With the RPA on formation and cohesion (on r2SCAN's orbitals), we obtain for Ir9In5B4 (P-62m) a cohesive energy E_coh from ACFDT-RPA of 5.78 eV per atom.